DFT results

- GaAs in F-43m, at the lattice parameters of GaP: B3LYP calculated bandgap 2.46 eV; vs lab value: unstrained GaAs (F-43m): band gap 1.4 eV (300 K)